Calculated properties

When Tl3VSe4(1 1 0) surface (space group I-43m, #217) (a half layer of Tl termination above Se, from the bulk band edges) is calculated with r2SCAN+rVV10, the CBM depth below vacuum is 3.62 eV.